We ran BEEF-vdW on rev-vdW-DF2 geometries on an ordered monolayer of the thiol C4H10S (R-SH → RS* + ½ H2, R = butyl) on bare Co(0001) (3.81 molecules per nm², 1 per cell) (remark: not checked against measurements; uncertain by about 0.2 μB) and found that its change in the ferromagnetic slab's spin moment on coating is -0.5 μB per molecule.